DFT results

At the PBEsol + Kubo-Greenwood level, a-Al$_2$Ti (melt-quenched, atoms at rest) (remark: the same calculation in r2SCAN missed its lab check on glasses; a learned potential made the glass) shows a zero-temperature resistivity of 180 μΩ-cm.